First-principles data

Within LAK, SnSi5Ge3C3 in Pm, #6 (remark: doubtful: it includes the strain energy of another functional's geometry) is found to have an alloy formation enthalpy from the Pm parent compounds SnSi5Ge6 and SnSi5C6 of 333.6 meV atom⁻¹.